Simulation summary

Calculations on Si-site Mg complexed with a F interstitial defect (Mg_Si–F_i) in 4H-SiC in P63mc (4H polytype, charge -1, C1 but nearly Cs symmetry, local vibrational mode: the 2nd highest of 6 found about its light atoms, mostly of atoms other than the defect's F and Mg) with r2SCAN meta-GGA (remark: the structure changed as it relaxed; further local modes may be missing; may lie within the host's longitudinal optical band) yield a ¹²C→¹³C isotope shift of the harmonic frequency for one C atom 2.08 Å from the defect's Mg of -18.8 cm⁻¹.